TaWMo intermetallic (space group #107), (1 0 0) surface, slab thickness = 4.8 Å / SevenNet-0 (machine-learned potential) / surface energy σ: 3.5 J m⁻²
In3PAsSb (1 0 0) (space group #44), slab thickness = 6.5 Å / PET-OMAD-S (machine-learned potential) / surface energy σ: 0.5 J m⁻²
C49 TiSi2 (space group Cmcm), (001) surface, 7.1 Å film / PBE / surface energy σ: 1.7 J m⁻²
InGaS3 (space group Cm), (010) surface, 5.7 Å film / PBE / surface energy σ: 0.1 J m⁻²
zirconium(IV) sulfide (0 0 1) (space group #14), slab thickness = 9.3 Å / PBEsol / surface energy σ: 0.9 J m⁻²
GeSiO4 (space group Cc), (010) surface, 13.3 Å film / PBEsol (remark: doubtful: it includes the strain energy of another functional's geometry) / surface energy σ: 1.5 J m⁻²
chalcopyrite copper indium ditelluride (1 1 0), slab thickness = 4.4 Å / MACE-MPA-0 (machine-learned potential) / surface energy σ: 0.3 J m⁻²
LaYO3 (space group R32), (10-10) surface, 3.5 Å film / r2SCAN+D3(BJ)-ATM (remark: doubtful: it includes the strain energy of another functional's geometry) / surface energy σ: 0.9 J m⁻²
zirconium tantalum carbide (Zr2TaC3) (space group #164), (10-10) surface, slab thickness = 11.2 Å / LDA (remark: doubtful: it includes the strain energy of another functional's geometry) / surface energy σ: 3.7 J m⁻²
MoNi (space group P4/mmm), (110) surface, 9.2 Å film / rSCAN (remark: doubtful: it includes the strain energy of another functional's geometry) / surface energy σ: 2.7 J m⁻²
PtZnGa2Al2 intermetallic (space group #160), (0 1 0) surface, slab thickness = 4.2 Å / SevenNet-l3i5 (machine-learned potential) / surface energy σ: 0.9 J m⁻²
Zn5SSe2Te2 (11-20) (space group #160), slab thickness = 8.3 Å / Stillinger-Weber (force field) / surface energy σ: 0.8 J m⁻²